{"compound": "orthorhombic Sc4Ag4Al3In", "space_group": "#44", "method": "OFR2", "remark": "doubtful: it includes the strain energy of another functional's geometry", "ΔH_mix relative to ScAgIn (P-6m2) and ScAgAl (P-6m2) [meV atom⁻¹]": 2.903}